Computed values

According to HSE06 hybrid DFT, a (11-20)-oriented 2H-CuYO₂ surface (film thickness 7.0 Å) has a theoretical smallest direct gap of 3.441 eV.
At the r2SCAN meta-GGA level, a (110) film of BaPdTe (about 11 Å thick (on the ordered crystal's own axes), with Sr for the outermost Ba) shows a theoretical smallest direct gap of 0.713 eV.